Calculations on SiMe3(NMe2) adsorbed on hydroxylated monoclinic HfO2(001), with 7.6 bridging OH per nm² (coverage 0.95 per nm², intact) with rev-vdW-DF2//r2SCAN+rVV10 (remark: not checked against measurements) yield an E_slab+ads − E_slab − E_ads,free of -0.85 eV.

Calculations on a free-standing (10-10) film of 6 cation layers cut from wurtzite (P63mc) ZnO (2×1 cell, with 1 × (O added as a peroxide) on each face per 34 Å² cell) with r2SCAN+rVV10 (remark: not checked against measurements) yield a mean bond distance from surface O to its 3 nearest-neighbor cations of 1.87 Å, a mean Bader charge qB of μ_3-O at the surface of -1.20 e, a mean bond distance from surface O to its 4 nearest-neighbor cations of 1.96 Å, a mean Bader charge qB of μ_4-O at the surface of -1.26 e, a mean bond length of peroxide O bound to 1 cation (at the surface) of 1.88 Å and a mean Bader charge of peroxide O bound to 1 cation (at the surface) of -0.57 e.

With r2SCAN with semicore states, we obtain for an In atom (bonded to 5 O at 1.99 to 2.24 Å) in amorphous phase of In-Ga-Zn-O with 3:1:2 cation stoichiometry (pristine, quenched model 1) (remark: such values missed their lab check, which had only other elements; a learned potential made the glass) a C_Q (e²qQ/h) of ¹¹⁵In of -289 MHz.

Calculations on CO₂(ads) on nitrogen-terminated ε-TaN(10-11) with detailed balance with unit sticking on optB88-vdW//rev-vdW-DF2 (remark: the same calculation in rev-vdW-DF2 missed its lab check on binding energies) yield a log10 of the desorption rate constant in s⁻¹ at 200 °C of -10.8, a log10 of the desorption rate constant in s⁻¹ at 300 °C of -6.0 and a log10 of the desorption rate constant in s⁻¹ at 400 °C of -2.6.

Calculations on vacancy-compensated Mg-doped Pca2₁ HfO₂, Mg on 3.12% of cation sites and vacancies on 1.56% of O sites ((111) film, -1% biaxial strain, one Hf₃₁MgO₆₃ SQS, lowest-barrier unconstrained switching path found, 32 f.u.) with DFT (r2SCAN) (remark: not checked against measurements) yield a polarisation switching barrier of 29.6 meV per formula unit.

With r2SCAN + T-matrix and Boltzmann transport, we obtain for gallium-site antimony in wurtzite gallium nitride (charge state 0, 1×10²⁰ defects per cm³) (remark: this method missed its lab check) an average phonon-defect scattering rate at 1 THz due to force-constant changes only of 0.23 ns⁻¹, an average phonon-defect scattering rate at 1.5 THz due to force-constant changes only of 1.5 ns⁻¹, an average phonon-defect scattering rate at 2 THz due to force-constant changes only of 7.6 ns⁻¹, an average phonon-defect scattering rate at 3 THz due to force-constant changes only of 140 ns⁻¹, an average phonon-defect scattering rate at 4 THz due to force-constant changes only of 80 ns⁻¹ and an average phonon-defect scattering rate at 6 THz due to force-constant changes only of 51 ns⁻¹.

With rev-vdW-DF2, we obtain for an ordered monolayer of the carboxylic acid C5H10O2 (R-COOH → RCOO* + ½ H2, R = butyl) on bare Au(111) substrate (packing density 3.92 molecules/nm², 2 per supercell) (remark: this kind of calculation missed its lab check; such changes were mostly too negative; without the herringbone reconstruction) a work function change upon coating of -0.71 eV.

Calculations on F diffusion along the Σ5 (310)[001] symmetric tilt grain boundary in bcc Mo with DFT (r2SCAN) (remark: this method missed its lab check) yield an Em of interstitial F along [001] of 0.74 eV and an Em of interstitial F along [1-30] of 0.83 eV.